Simulation summary

crystal & functional & adsorption energy of H by a learned potential, on a structure that it relaxed and DFT didn't [eV] & adsorption energy of O by a learned potential, on a structure that it relaxed and DFT didn't [eV] & adsorption energy of H less that of O by a learned potential, on a structure that it relaxed and DFT didn't [eV] \\
\hline
(0001) 211 MAX phase AlTa2C surface & learned potential, on a structure that it relaxed and DFT didn't & -1.21 & -2.59 & 1.38 \\